Ba2CaO6Ru (I4/m) by DFT (PBEsol) (remark: not the ground state) → lattice parameter a 5.845 Å, lattice parameter c 8.310 Å
damiaoite (In2Pt), Sn_{Pt}, 1 of 8 replaced by OFR2 → energy of substitution 1.78 eV
stannite CdCu2GeSe4 (I-42m) by HISS → theoretical electronic gap between occupied and empty levels 1.463 eV
Pt2S2Se4Ta (Cm), 2D sheet, number of layers: 2 by r2SCAN+D3(BJ) → average nearest-neighbor distance 2.454 Å, z_max − z_min of the atomic positions 9.055 Å, mean layer spacing 5.685 Å
InMnTi2 (P4/mmm), (110) surface, slab thickness = 4.3 Å by hybrid DFT (HSE06) → density of states within about 0.2 eV of the Fermi energy 0.444 states/eV per atom
Ca3Ir2Si4 (C2/m), Ir_{Si}[0] (next to 3 Ir), 27-atom supercell, elemental reference states by DFT (r2SCAN) → formation enthalpy 1.91 eV
HfIn2 (P4/mmm), V_{Hf}[0], Hf-rich limit, 24-atom supercell by r2SCAN+D3(BJ) → formation enthalpy 1.58 eV
SrAgTaS4 (P21/m) by DFT (r2SCAN) → minimum distance between any two atoms 2.274 Å
NiAs-type CoSb (P63/mmc) by DFT (r2SCAN) → density of states within about 0.4 eV of the Fermi energy 0.659 states/eV per atom
Ca5LaN4 (C2/m) by MACE-MPA-0 (machine-learned potential) → atomic volume 20.2 Å³ per atom
ordered AlAs0.25Sb0.75 (P3m1) by LAK → directionally averaged hole effective mass (harmonic mean) 0.261 mₑ
RhIn5 (I4/mcm), Mg substituting for In (10-fold site), 1 in 20 by r2SCAN+rVV10 → energy of substitution -0.27 eV
Ta3W4Cr (P4/mmm), (110) surface, 4.5 Å film by DFT (PBEsol) → density of states within about 0.2 eV of the Fermi energy 1.349 states/eV per atom
MoN4TiV2 (P3m1), v_{V}[0] (site 1 of 2), supercell of 32 atoms by DFT (PBEsol) → density of states within about 0.4 eV of the Fermi energy 0.477 states/eV per atom
Zr2V3Pt (P63/mmc), neutral V-on-Zr antisite, 36-atom cell, from the pure elements by MACE-MPA-0 (machine-learned potential) → formation enthalpy 0.74 eV
CaYAgAl (F-43m), (110) surface, 10.2 Å film by EV93 → electron work function 2.88 eV